{"formula": "BaPb2Te3", "sg": "P-3m1", "case": "+0.5% biaxial strain in the (0001) plane", "xc": "LDA", "conduction-band effective mass [m₀]": 0.17}
{"formula": "rhombohedral Lu6MoO12", "sg": "R-3", "xc": "r2SCAN", "remark": "doubtful", "conduction-band effective mass [m₀]": 2.99}